rhombohedral NaFeS3 (R-3, No. 148), +2% isotropic strain within the (0001) plane
functional: vdW-DF3-opt1
energy relative to the unstrained cell: 5.965 meV/atom
mean in-plane stress, positive in tension: 2.479 GPa

triclinic ordered In0.5Al0.25Ga0.25Se (P1, No. 1), -1.6% isotropic strain within the (001) plane
functional: PBEsol
energy relative to the unstrained cell: 2.814 meV/atom
mean in-plane stress, positive in tension: -1.136 GPa

Cu2ZnSiSSe3 (Cm), +1.6% biaxial strain in the (001) plane, other dimensions held
functional: LDA
energy relative to the unstrained cell: 5.469 meV/atom
mean in-plane stress, positive in tension: 2.702 GPa

tetragonal Pb3SnSeTe3 (P4/mmm, No. 123), +1% isotropic strain within the (001) plane
functional: GAM
energy relative to the unstrained cell: 1.659 meV/atom
mean in-plane stress, positive in tension: 0.805 GPa

rhombohedral Na2PtI6 (R-3, No. 148), uniaxial strain ∥ [11-20]: -1.5%
functional: PET-OMat-S+D3(BJ) (machine-learned potential)
energy relative to the unstrained cell: 0.517 meV/atom
uniaxial stress, positive in tension: -0.318 GPa

rhombohedral WSTe (R3m, No. 160), -1% isotropic strain within the (0001) plane
functional: PET-MAD-S 1.6+D3(BJ) (machine-learned potential)
energy relative to the unstrained cell: 2.748 meV/atom
mean in-plane stress, positive in tension: -2.156 GPa

tetragonal Al2GeTe (I-42d, No. 122), applied [100]–[001] shear of +0.75%
functional: LDA
energy relative to the unstrained cell: 0.175 meV/atom
shear stress: 0.284 GPa

cubic MnCu4In (F-43m, No. 216), uniaxial strain ∥ [110]: +3%
functional: PET-OMat-S (machine-learned potential)
energy relative to the unstrained cell: 3.877 meV/atom
uniaxial stress, positive in tension: 2.844 GPa

rutile PbO2, uniaxial strain ∥ [100]: -0.75%
functional: MACE-MPA-0 (machine-learned potential)
energy relative to the unstrained cell: 0.144 meV/atom
uniaxial stress, positive in tension: -0.426 GPa

Fe2Al3Ga (C2), +1% biaxial strain in the (001) plane, other dimensions held
functional: r2SCAN
energy relative to the unstrained cell: 2.899 meV/atom
mean in-plane stress, positive in tension: 3.597 GPa

AlB2P2As (I-4m2), +2% biaxial strain in the (001) plane
functional: r2SCAN
energy relative to the unstrained cell: 9.011 meV/atom
mean in-plane stress, positive in tension: 4.693 GPa

rhombohedral NaH3N3C3O3Cl (R3m, No. 160), -2.25% isotropic strain within the (0001) plane
functional: PBEsol
energy relative to the unstrained cell: 2.702 meV/atom
mean in-plane stress, positive in tension: -1.427 GPa